1. RbTiCdAs2 in Cmmm: DFT-r2SCAN calculated least direct gap 0.15 eV
2. CaMgMnN2 in P3m1: DFT-r2SCAN energy of formation -0.82 eV/atom